crystal, symmetry, method, result
Hf4N6Y, Cmcm, DFT (r2SCAN), interband part of Im ε(ω) at a photon energy of 0.5 eV 7.4; interband part of Im ε(ω) at a photon energy of 0.75 eV 13; interband part of Im ε(ω) at a photon energy of 1 eV 12; interband part of Im ε(ω) at a photon energy of 1.25 eV 5.8; interband part of Im ε(ω) at a photon energy of 1.5 eV 3.6; interband part of Im ε(ω) at a photon energy of 2 eV 0.76
Al4AuBa2Ga3, P-4m2, DFT (r2SCAN), interband part of Im ε(ω) at a photon energy of 0.5 eV 62; interband part of Im ε(ω) at a photon energy of 0.75 eV 34; interband part of Im ε(ω) at a photon energy of 1 eV 21; interband part of Im ε(ω) at a photon energy of 1.25 eV 19; interband part of Im ε(ω) at a photon energy of 1.5 eV 21; interband part of Im ε(ω) at a photon energy of 2 eV 26
Ag2CaMg4, P4_2/mnm, DFT (r2SCAN), interband part of Im ε(ω) at a photon energy of 3 eV 3.8; interband part of Im ε(ω) at a photon energy of 5 eV 2.2
GaLa2NiSi2, Imm2, DFT (r2SCAN), interband part of Im ε(ω) at a photon energy of 3 eV 12; interband part of Im ε(ω) at a photon energy of 5 eV 9.5
CuGe3La2Ni4, P-4m2, DFT (r2SCAN), interband part of Im ε(ω) at a photon energy of 0.5 eV 76; interband part of Im ε(ω) at a photon energy of 0.75 eV 31; interband part of Im ε(ω) at a photon energy of 1 eV 23; interband part of Im ε(ω) at a photon energy of 1.25 eV 21; interband part of Im ε(ω) at a photon energy of 1.5 eV 17; interband part of Im ε(ω) at a photon energy of 2 eV 17
CaY3Se4, I4/mmm, DFT (r2SCAN), interband part of Im ε(ω) at a photon energy of 0.5 eV 73; interband part of Im ε(ω) at a photon energy of 0.75 eV 17; interband part of Im ε(ω) at a photon energy of 1 eV 4.9; interband part of Im ε(ω) at a photon energy of 1.25 eV 2.3; interband part of Im ε(ω) at a photon energy of 1.5 eV 1.5; interband part of Im ε(ω) at a photon energy of 2 eV 1.1
Cr6GaSi, Pm-3, DFT (r2SCAN), interband part of Im ε(ω) at a photon energy of 3 eV 23; interband part of Im ε(ω) at a photon energy of 5 eV 11
Hf3NNb, Pm-3m, DFT (r2SCAN), interband part of Im ε(ω) at a photon energy of 3 eV 15; interband part of Im ε(ω) at a photon energy of 5 eV 6.8
Ge2Ni2Y3, Immm, DFT (r2SCAN), interband part of Im ε(ω) at a photon energy of 0.5 eV 38; interband part of Im ε(ω) at a photon energy of 0.75 eV 32; interband part of Im ε(ω) at a photon energy of 1 eV 41; interband part of Im ε(ω) at a photon energy of 1.25 eV 26; interband part of Im ε(ω) at a photon energy of 1.5 eV 25; interband part of Im ε(ω) at a photon energy of 2 eV 14
ScZrIr6, P4/mmm, DFT (r2SCAN), interband part of Im ε(ω) at a photon energy of 0.5 eV 46; interband part of Im ε(ω) at a photon energy of 0.75 eV 53; interband part of Im ε(ω) at a photon energy of 1 eV 52; interband part of Im ε(ω) at a photon energy of 1.25 eV 48; interband part of Im ε(ω) at a photon energy of 1.5 eV 27; interband part of Im ε(ω) at a photon energy of 2 eV 26
AlNiZn2, P6_3/mmc, DFT (r2SCAN), interband part of Im ε(ω) at a photon energy of 0.5 eV 19; interband part of Im ε(ω) at a photon energy of 0.75 eV 19; interband part of Im ε(ω) at a photon energy of 1 eV 11; interband part of Im ε(ω) at a photon energy of 1.25 eV 17; interband part of Im ε(ω) at a photon energy of 1.5 eV 11; interband part of Im ε(ω) at a photon energy of 2 eV 14
ytterbium dirhodium disilicide, I4/mmm, DFT (r2SCAN), interband part of Im ε(ω) at a photon energy of 0.5 eV 62; interband part of Im ε(ω) at a photon energy of 0.75 eV 50; interband part of Im ε(ω) at a photon energy of 1 eV 31; interband part of Im ε(ω) at a photon energy of 1.25 eV 34; interband part of Im ε(ω) at a photon energy of 1.5 eV 22; interband part of Im ε(ω) at a photon energy of 2 eV 16